Calculated properties

Q: What does r2SCAN give for Ir2Ni (No. 71)?
A: The absorptive part ε_2 of the interband dielectric function averaged from 800 to 2500 nm is 94.

Q: What does r2SCAN give for Al8Fe4Gd (No. 139)?
A: The absorptive part ε_2 of the interband dielectric function averaged from 800 to 2500 nm is 33.

Q: What does r²SCAN+rVV10 give for rock-salt NdSe (Fm-3m)?
A: The absorptive part ε_2 of the interband dielectric function averaged from 800 to 2500 nm is 1.2.

Q: What does r2SCAN give for PdRuSnZn (No. 47)?
A: The absorptive part ε_2 of the interband dielectric function averaged from 800 to 2500 nm is 22.

Q: What does r2SCAN give for B6MgTa2 (No. 191)?
A: The absorptive part ε_2 of the interband dielectric function averaged from 800 to 2500 nm is 30.

Q: What does r2SCAN give for AgGeHf (No. 139)?
A: The absorptive part ε_2 of the interband dielectric function averaged from 800 to 2500 nm is 24.

Q: What does r2SCAN give for Ir5Nb6Ru (No. 12)?
A: The absorptive part ε_2 of the interband dielectric function averaged from 800 to 2500 nm is 20.

Task: estimate the r2SCAN result for Rh2GeSi (Pmn21).
Answer: absorptive part ε_2 of the interband dielectric function averaged from 800 to 2500 nm 9.8

Task: estimate the r2SCAN result for LaRhSb (No. 62).
Answer: absorptive part ε_2 of the interband dielectric function averaged from 800 to 2500 nm 17

Task: estimate the r2SCAN result for Ir2NbNi4Ta (No. 38).
Answer: absorptive part ε_2 of the interband dielectric function averaged from 800 to 2500 nm 42

Q: What does r2SCAN give for GaLaRu (No. 62)?
A: The absorptive part ε_2 of the interband dielectric function averaged from 800 to 2500 nm is 31.

Q: What does r2SCAN give for Ho2RuB6 (Pbam)?
A: The absorptive part ε_2 of the interband dielectric function averaged from 800 to 2500 nm is 12.